Calculated properties

Cs₂CeYSe₄ (P3̄m1) was studied in r2SCAN+rVV10, where its mean electron mass equals 0.80 m_e.